Simulation summary

Crystal, System, Method, Remark, Result
gaseous VEtCl3⁺, "singlet, cation of: trichloro(ethyl)vanadium", ωB97X-D3(BJ), -, V-C distance (center to ligand) 1.949 Å; V-Cl distance (center to ligand) 2.059 Å; smallest C-V-Cl angle 105 degrees; largest C-V-Cl angle 106 degrees; smallest Cl-V-Cl angle 113 degrees; largest Cl-V-Cl angle 114 degrees
gaseous [VPh4]2, -, PBE0-D3(BJ), a ground state's spin is unsure, V-C distance (centre to ligand) 2.004 Å; intrinsic atomic orbital charge on the central V 1.24 e; Bader charge on the central V 1.74 e; distance between the two central atoms 5.243 Å
gaseous [V(nPr)4]2, -, PBE0-D3(BJ), a ground state's spin is unsure, V-C distance (centre to ligand) 2.008 Å; intrinsic atomic orbital charge on the central V 1.29 e; Bader charge on the central V 1.70 e; distance between the two central atoms 4.879 Å
gaseous V(nPr)4, -, PBE0-D3(BJ), -, V-C distance (centre to ligand) 2.010 Å; intrinsic atomic orbital charge on the central V 1.29 e; Bader charge on the central V 1.70 e